First-principles data

According to DFT-r2SCAN, the (110) surface of Ba9Ga4 in I4/m (9.4 Å film) has a workfunction of 2.17 eV. At the DFT-r2SCAN level, the (11-20) surface of CoPt3 in R-3m (5.4 Å film) shows a workfunction of 5.22 eV. According to DFT-PBEsol, the (010) surface of Co3NiCu3 in Imm2 (5.2 Å film) has a workfunction of 4.82 eV. According to HISS, the (100) surface of Fe4CoPt3 in I4/mmm (7.5 Å film) (remark: doubtful: the cells may be in different spin or electronic states, so their differences needn't come from the stated change) has a workfunction of 4.55 eV.